First-principles data

r2SCAN+U run on monoclinic Na2CuP2O7 (P21/c, #14) finished: mean Bader atomic volume of sodium = 8.6 Å^3, mean Bader atomic volume of copper = 11.2 Å^3, mean Bader atomic volume of phosphorus = 2.9 Å^3, mean Bader atomic volume of oxygen = 16.6 Å^3
r2SCAN run on vacancy-ordered double perovskite Cs2TiBr6 finished: non-SOC r2SCAN band gap = 1.81 eV; vs experiment: band gap 1.8 eV (indirect)
r2SCAN+rVV10 run on EuCuBi (P63/mmc) finished: plasma frequency ω_p = 1.54 eV, v_F,rms = 3.90 ×10⁵ m/s, product of electrical resistivity ρ and carrier mean free path λ = 91.3 ×10⁻¹⁶ Ω m², lowest free-carrier plasma energy = 0.81 eV, ω_p,max = 1.79 eV, resistivity–mean free path product along the best axis = 70.6 ×10⁻¹⁶ Ω m²
r2SCAN run on YPtSn2 (Cmcm) finished: 450 nm reflectance = 49 %, 550 nm reflectance = 51 %, 633 nm reflectance = 52 %, 650 nm reflectance = 52 %
r2SCAN+rVV10 run on YbSnBr4 (P2/m) finished: in-plane electron effective mass = 0.58 m0, density-of-states mass of conduction electrons = 1.8 m0, conduction band effective density of states N_c at 300 K = 6.1e+19 cm⁻³, energy separation to the next conduction band = 0.61 eV, hole effective mass m_h* = 45 m0, effective mass of holes within the layers = 30 m0
r2SCAN + SOC run on monoclinic C10H16N2O3S4 (C2/c, #15) finished: valence-band spin splitting = 0.00 meV, k-linear spin-splitting coefficient of the valence band = 0.00 eV Å, magnitude of the conduction-band spin splitting = 0.00 meV, SOC-induced spin-splitting parameter α (conduction band) = 0.00 eV Å
r2SCAN run on monoclinic Ca3La2Ge4 (P21/c, #14) finished: calculated minimum direct band gap = 0.44 eV
r2SCAN run on hexagonal MgCr6P4 (P-6m2, #187) finished: volume scaling exponent of the magnetic moment = 1.67, bulk modulus (K) = 102 GPa